Compound  System  Theory  Remark  Initial-state O 1s core-level binding energy shift relative to the O average in the defect-free film [eV]  Initial-state chemical shift of the O 1s XPS binding energy from the same atom's defect-free value [eV]
InGaZnO<sub>4</sub> in a low-density amorphous state at 5.53 g/cm³  O atom (bonded to 3 In and 1 Ga; 3.38 Å from the defect) at interstitial H (charge -1; as H on metal; nearest metals In at 1.8 Å, In at 2.1 Å, Zn at 2.9 Å, In at 3.4 Å and In at 3.5 Å)  r²SCAN  not checked against measurements; a learned potential made the glass; usually not the lowest form at this charge; without the cell's charged background, about 0.2 eV higher per unit of positive charge; with the core hole its sign may differ  0.14  -0.09